DFT results

| Crystal | Case | Theory | Remark | Result |
|---|---|---|---|---|
| CH3OH adsorbed on Rh(111) precovered with 7.0 Cl per nm² | 1.01 nm² cell | rev-vdW-DF2 | - | net Bader charge on the adsorbate 0.08 e; work function change on adsorption -0.36 eV; highest harmonic wavenumber of the adsorbate 3077 cm-1 |
| single-atom O adsorbate on the Si termination of tetragonal MoSi₂(112) | - | rev-vdW-DF2 | - | net Bader charge on the adsorbate -1.56 e; work function change on adsorption (one adsorbate per 1.24 nm²) -0.01 eV; highest harmonic wavenumber of the adsorbate 526 cm-1 |
| W(CH₃)Br_ads on tungsten (110) | - | rev-vdW-DF2 | - | net Bader charge on the adsorbate -0.52 e; work function change on adsorption (one adsorbate per 1.14 nm²) -0.53 eV; highest harmonic wavenumber of the adsorbate 2943 cm-1 |
| Ru(EtCp)2 adsorbed on bare Ru(0001) | coverage 0.99 per nm², intact | r2SCAN+rVV10 | at best metastable, as a reacted form is lower in r2SCAN+rVV10 | net Bader charge on the adsorbate -0.05 e; work function change on adsorption -1.75 eV |
| AlCl3 adsorbed on hydroxylated MgO(111), with 13.1 bridging OH per nm² | not dissociated, surface concentration 1.09E14 cm-2 | r2SCAN+rVV10 | - | net Bader charge on the adsorbate 0.07 e; vacuum level shift on adsorption 3.91 eV |
| InCl₃ adsorbed on a bare anatase TiO₂(101) slab | not dissociated, surface concentration 0.86E14 cm-2 | r2SCAN+rVV10 | - | net Bader charge on the adsorbate -0.01 e; vacuum level shift on adsorption 0.53 eV |
| CH₃N(CH₃)CCH₂ adsorbed on the Al/Ni-terminated NiAl(110) surface | - | rev-vdW-DF2 | - | net Bader charge on the adsorbate -1.00 e; work function change on adsorption (one adsorbate per 0.94 nm²) -1.06 eV; highest harmonic wavenumber of the adsorbate 3066 cm-1 |
| CH3N(CH2)CH3 adsorbed on Al-terminated Al3Ta(110) | - | rev-vdW-DF2 | - | net Bader charge on the adsorbate -0.83 e; work function change on adsorption (one adsorbate per 1.4 nm²) -0.44 eV; highest harmonic wavenumber of the adsorbate 3020 cm-1 |
| WF₆/monoclinic HfO₂(-111) adsorption system, bare surface | not dissociated, surface concentration 0.76E14 cm-2 | r2SCAN+rVV10 | at best metastable, as a reacted form is lower in r2SCAN+rVV10 | net Bader charge on the adsorbate -0.43 e; vacuum level shift on adsorption 0.80 eV |
| CH3CH(C)NC(CH3)NCH(CH)CH3 adsorbed on Co(0001) | - | rev-vdW-DF2 | - | net Bader charge on the adsorbate -1.27 e; work function change on adsorption (one adsorbate per 1.33 nm²) -1.13 eV; highest harmonic wavenumber of the adsorbate 3061 cm-1 |
| Hf(MeCp)2Me(OMe) adsorbed on bare Mo(110) | not dissociated, surface concentration 0.65E14 cm-2 | r2SCAN+rVV10 | partly dissociated, with a bond stretched by over 18%; at best metastable, as a reacted form is lower in r2SCAN+rVV10 | net Bader charge on the adsorbate -0.67 e; work function change on adsorption -1.60 eV |
| adsorbed SiF₂I on Si-terminated TaSi₂(10-12) | - | rev-vdW-DF2 | - | net Bader charge on the adsorbate -0.44 e; work function change on adsorption (one adsorbate per 1.53 nm²) 0.22 eV; highest harmonic wavenumber of the adsorbate 823 cm-1 |
| SiMe3(OH) adsorbed on Si0.5Ge0.5(100)-(2×1), with one H on each dimer atom | not dissociated, surface concentration 0.82E14 cm-2 | r2SCAN+rVV10 | one random arrangement of the alloy | net Bader charge on the adsorbate -0.03 e; vacuum level shift on adsorption -0.18 eV |
| Cu(hfac)(vtms) adsorbed on Al-terminated θ-CuAl2(001) precovered with 21.9 Cu per nm² | 1.83 nm² cell, hfac: hexafluoroacetylacetonate, vtms: vinyltrimethylsilane, SiC5H12 | rev-vdW-DF2 | the surface itself rearranges; the layer rearranges into a lower form than its reference; it may split as it lands; the layer is metastable | net Bader charge on the adsorbate -0.59 e; work function change on adsorption -0.15 eV; highest harmonic wavenumber of the adsorbate 3097 cm-1 |
| Me2AlCl adsorbed on the Si(100)-(2×1) surface with each dimer atom capped by one H | not dissociated, surface concentration 0.85E14 cm-2 | r2SCAN+rVV10 | - | net Bader charge on the adsorbate 0.00 e; vacuum level shift on adsorption 0.12 eV |
| CH3C(CH)CH adsorbed on Al/Rh-terminated RhAl(110) | - | rev-vdW-DF2 | - | net Bader charge on the adsorbate -1.26 e; work function change on adsorption (one adsorbate per 1.01 nm²) -0.59 eV; highest harmonic wavenumber of the adsorbate 3025 cm-1 |
| cyclo[CCHCHCHCH] adsorbed on Al-terminated γ-TiAl(110) | - | rev-vdW-DF2 | - | net Bader charge on the adsorbate -2.43 e; work function change on adsorption (one adsorbate per 1.37 nm²) -0.24 eV; highest harmonic wavenumber of the adsorbate 3111 cm-1 |
| iPrOH adsorbed on a free monolayer of WSe2 | not dissociated, surface concentration 0.66E14 cm-2 | r2SCAN+rVV10 | - | net Bader charge on the adsorbate -0.01 e; vacuum level shift on adsorption -0.02 eV |
| Ti(HN(CH3)2)CpN adsorbed on N/Ti-terminated TiN(100) | - | rev-vdW-DF2 | - | net Bader charge on the adsorbate -0.13 e; work function change on adsorption (one adsorbate per 1.34 nm²) -0.27 eV; highest harmonic wavenumber of the adsorbate 3158 cm-1 |
| adsorbed CF₄ on bare Cu(111) | not dissociated, surface concentration 1.14E14 cm-2 | r2SCAN+rVV10 | - | net Bader charge on the adsorbate -0.04 e; work function change on adsorption -0.15 eV |
| CH₃F on trimethylsilylated α-cristobalite SiO₂(101) (2.4 OSiMe3 and 2.4 OH per nm²) | not dissociated, surface concentration 0.61E14 cm-2 | r2SCAN+rVV10 | one of several forms of this termination | net Bader charge on the adsorbate -0.01 e; vacuum level shift on adsorption -0.09 eV |
| SiFI adsorption on Si-terminated MnP-type RhSi(011), axes ordered b < a < c | - | rev-vdW-DF2 | - | net Bader charge on the adsorbate 0.35 e; work function change on adsorption (one adsorbate per 1.58 nm²) -0.01 eV; highest harmonic wavenumber of the adsorbate 824 cm-1 |
| adsorbed RuO on Al-terminated RuAl(100) | - | rev-vdW-DF2 | - | net Bader charge on the adsorbate -2.54 e; work function change on adsorption (one adsorbate per 1.07 nm²) 0.49 eV; highest harmonic wavenumber of the adsorbate 503 cm-1 |
| atomic Cl adsorbed on Ni/Si-terminated NiSi(111) precovered with 3.5 Cl per nm² | in-plane cell area 1.16 nm² | rev-vdW-DF2 | - | net Bader charge on the adsorbate -0.72 e; work function change on adsorption 0.07 eV; highest harmonic wavenumber of the adsorbate 308 cm-1 |
| cyclo[C(CCH₃)CHCHCHCH](ads) on CoSi₂(111), Si-terminated | - | rev-vdW-DF2 | - | net Bader charge on the adsorbate -1.30 e; work function change on adsorption (one adsorbate per 1.12 nm²) -0.81 eV; highest harmonic wavenumber of the adsorbate 3119 cm-1 |
| CH₂CH adsorbed on the Si-terminated (112) surface of tetragonal WSi₂ | - | rev-vdW-DF2 | - | net Bader charge on the adsorbate -1.73 e; work function change on adsorption (one adsorbate per 1.24 nm²) -0.32 eV; highest harmonic wavenumber of the adsorbate 2992 cm-1 |
| Mo(NH₂)Cl₄/β-Mo₂N(001) (mixed Mo/N termination) | - | rev-vdW-DF2 | - | net Bader charge on the adsorbate -1.27 e; work function change on adsorption (one adsorbate per 1.08 nm²) 1.15 eV; highest harmonic wavenumber of the adsorbate 3405 cm-1 |
| F adatom on Ir(111) precovered with 11.6 F atoms per nm² | in-plane cell area 1.03 nm² | rev-vdW-DF2 | - | net Bader charge on the adsorbate -0.46 e; work function change on adsorption 0.14 eV; highest harmonic wavenumber of the adsorbate 561 cm-1 |
| SiH₄ adsorbed on hydroxylated rutile SnO₂(110), with 4.7 terminal OH and 4.7 bridging OH per nm² | not dissociated, surface concentration 0.78E14 cm-2 | r2SCAN+rVV10 | - | net Bader charge on the adsorbate 0.01 e; vacuum level shift on adsorption 0.06 eV |
| CF3COOH adsorbed on bare α-MoO3(010) | coverage 0.77 per nm², intact | r2SCAN+rVV10 | - | net Bader charge on the adsorbate 0.00 e; vacuum level shift on adsorption 0.00 eV |
| AlCl₃ adsorption on Ge(100)-2×1 with a single H on each atom of every dimer | not dissociated, surface concentration 0.78E14 cm-2 | r2SCAN+rVV10 | - | net Bader charge on the adsorbate -0.04 e; vacuum level shift on adsorption 0.67 eV |
| chain-C6 adsorbed on Al/Ir-terminated IrAl(110) | chain-C6: a chain of bare carbon atoms | rev-vdW-DF2 | - | net Bader charge on the adsorbate -1.57 e; work function change on adsorption (one adsorbate per 1.02 nm²) 0.01 eV; highest harmonic wavenumber of the adsorbate 1920 cm-1 |